First-principles data

Co4 Pd3 (C2/m), (100) facet, 5.2 Å thick
functional: PBEsol
mean nearest-neighbor separation: 2.464 Å
vertical distance between the film's topmost and bottommost nuclei: 4.573 Å
shortest interatomic contact: 2.376 Å

Bi1 Br6 Sb1 (C2), two-dimensional structure, layer count 1
functional: PBE+D3(BJ)
mean nearest-neighbor separation: 2.839 Å
vertical distance between the top and bottom atoms: 3.329 Å
length of lattice vector a: 7.076 Å

SnSiO4 (P-421m), (100) surface, 8.9 Å film
functional: PBEsol
mean nearest-neighbor separation: 1.802 Å
vertical distance between the film's topmost and bottommost nuclei: 8.774 Å
shortest interatomic contact: 1.689 Å

ramsdellite manganese(IV) oxide (Pnma), (001) facet, 9.2 Å thick
functional: PBEsol
remark: not the ground state
mean nearest-neighbor separation: 1.854 Å
vertical distance between the film's topmost and bottommost nuclei: 8.798 Å
shortest interatomic contact: 1.772 Å

CoNiGe2Si2 (R-3m), (11-20) surface, 3.9 Å film
functional: PBEsol
mean nearest-neighbor separation: 2.278 Å
vertical distance between the film's topmost and bottommost nuclei: 2.142 Å
shortest interatomic contact: 2.196 Å

Ge2 Ni1 Pd1 (P2₁/m), (010) facet, 3.5 Å thick
functional: PBEsol
mean nearest-neighbor separation: 2.345 Å
vertical distance between the film's topmost and bottommost nuclei: 2.936 Å
shortest interatomic contact: 2.292 Å

Ge2 Pd2 Sr1 (I4/mmm), (100) facet, 8.7 Å thick
functional: r2SCAN
mean nearest-neighbor separation: 2.622 Å
vertical distance between the film's topmost and bottommost nuclei: 6.845 Å
shortest interatomic contact: 2.460 Å

Au1 Ni1 Sb2 (P3̄m1), (112̄0) facet, 4.2 Å thick
functional: PBE
mean nearest-neighbor separation: 2.543 Å
vertical distance between the film's topmost and bottommost nuclei: 2.565 Å
shortest interatomic contact: 2.485 Å